| Formula | Symmetry | Case | Theory | Remark | Result |
|---|---|---|---|---|---|
| ScSbSe2Te | R3m | - | SevenNet-0+D3(BJ) (machine-learned potential) | - | lowest q = 0 optical phonon frequency ν$_{opt}$ (minus sign if imaginary) 48.86 cm^-1 |
| CuTi | P$\bar{6}$m2 | -2.4% biaxial strain parallel to (0001) | GGA-PBEsol | - | lowest q = 0 optical phonon frequency ν$_{opt}$ (minus sign if imaginary) 120.4 cm^-1 |
| Pb$_{2}$SeTe | R$\bar{3}$m | - | GGA-PBE | - | lowest q = 0 optical phonon frequency ν$_{opt}$ (minus sign if imaginary) 26.77 cm^-1 |
| AlO$_{6}$Sb$_{2}$Sc | C2/m | - | PET-OMat-S (machine-learned potential) | - | lowest q = 0 optical phonon frequency ν$_{opt}$ (minus sign if imaginary) -306.2 cm^-1 |
| MoS$_{6}$W | P4mm | - | PET-OMAD-S (machine-learned potential) | doubtful: it relaxed to a cell whose proportions differ from the given one's by over 8% | lowest q = 0 optical phonon frequency ν$_{opt}$ (minus sign if imaginary) -92.07 cm^-1 |
| BaSrTi2O6 | P4mm | -1.2% uniaxial strain along [100] | r2SCAN+D3(BJ) | - | lowest q = 0 optical phonon frequency ν$_{opt}$ (minus sign if imaginary) -100.2 cm^-1 |
| HfSiO$_{4}$ (hafnium orthosilicate) | Cmmm | +1.2% biaxial strain parallel to (001) | GGA-PBE | - | lowest q = 0 optical phonon frequency ν$_{opt}$ (minus sign if imaginary) 162.1 cm^-1 |
| GaSe (gallium(II) selenide) | - | two-dimensional structure | PBE+D3 | - | lowest q = 0 optical phonon frequency ν$_{opt}$ (minus sign if imaginary) 54.72 cm^-1 |
| half-Heusler PdSbSc | - | +1.5% biaxial strain parallel to (110) | GGA-PBEsol | - | lowest q = 0 optical phonon frequency ν$_{opt}$ (minus sign if imaginary) 164.9 cm^-1 |
| trigonal Te | P3121 | -1.5% uniaxial strain along [11-20] | GGA-PBEsol | - | lowest q = 0 optical phonon frequency ν$_{opt}$ (minus sign if imaginary) 78.37 cm^-1 |
| MgCu2HfTe4 | I-4 | - | PET-MAD-S 1.6 (machine-learned potential) | - | lowest q = 0 optical phonon frequency ν$_{opt}$ (minus sign if imaginary) 44.78 cm^-1 |
| H$_{9}$ReSr | P6$_{3}$/mmc | - | GGA-PBE | - | lowest q = 0 optical phonon frequency ν$_{opt}$ (minus sign if imaginary) 50.65 cm^-1; mean electronic dielectric constant ε$_{∞}$ 3.915 |
| InBr (indium monobromide) | Cmcm | - | LDA | - | lowest q = 0 optical phonon frequency ν$_{opt}$ (minus sign if imaginary) 23.96 cm^-1 |
| Hf$_{3}$O$_{8}$Sn | Immm | - | GGA-PBEsol | - | lowest q = 0 optical phonon frequency ν$_{opt}$ (minus sign if imaginary) 56.00 cm^-1; mean electronic dielectric constant ε$_{∞}$ 4.710; n$_{∞}$ (orientational average) 2.170 |
| Hf$_{2}$Si$_{8}$TiW | C222 | - | PET-OMAD-S (machine-learned potential) | - | lowest q = 0 optical phonon frequency ν$_{opt}$ (minus sign if imaginary) 125.1 cm^-1 |
| Cd$_{10}$SSe$_{8}$Te | Cm | - | PET-MAD-S 1.6 (machine-learned potential) | - | lowest q = 0 optical phonon frequency ν$_{opt}$ (minus sign if imaginary) 29.53 cm^-1 |
| L12 PdAu3 | Pm-3m | -1.5% uniaxial strain along [001] | GGA-PBEsol | - | lowest q = 0 optical phonon frequency ν$_{opt}$ (minus sign if imaginary) 94.06 cm^-1 |
| Au2PdIn | P4/mmm | -1% biaxial strain in the (001) plane | PET-MAD-S 1.6 (machine-learned potential) | - | lowest q = 0 optical phonon frequency ν$_{opt}$ (minus sign if imaginary) 63.30 cm^-1 |
| CaF$_{4}$Mn | I4/mcm | +1.2% biaxial strain parallel to (001) | SevenNet-l3i5 (machine-learned potential) | - | lowest q = 0 optical phonon frequency ν$_{opt}$ (minus sign if imaginary) -77.85 cm^-1 |
| hexagonal diamond elemental silicon | P6$_{3}$/mmc | ε_[1$\bar{1}$00] = -0.5%, uniaxial | modified Tersoff (force field) | - | lowest q = 0 optical phonon frequency ν$_{opt}$ (minus sign if imaginary) 194.3 cm^-1 |
| InO$_{3}$Sc | P6$_{3}$/mmc | - | GGA-PBEsol | - | lowest q = 0 optical phonon frequency ν$_{opt}$ (minus sign if imaginary) 69.32 cm^-1; mean electronic dielectric constant ε$_{∞}$ 4.680; n$_{∞}$ (orientational average) 2.163; optical anisotropy Δn (n$_{e}$ − n$_{o}$) -0.014 |
| SSeZn$_{2}$ | P3m1 | +1% biaxial strain parallel to (0001) | GGA-PBE | - | lowest q = 0 optical phonon frequency ν$_{opt}$ (minus sign if imaginary) 60.92 cm^-1 |
| CaAl2Si2 | P-3m1 | +1% biaxial strain in the (0001) plane | SevenNet-0 (machine-learned potential) | - | lowest q = 0 optical phonon frequency ν$_{opt}$ (minus sign if imaginary) 85.72 cm^-1 |
| HgS$_{4}$Zn$_{3}$ | P3m1 | - | GGA-PBEsol | - | lowest q = 0 optical phonon frequency ν$_{opt}$ (minus sign if imaginary) 30.01 cm^-1 |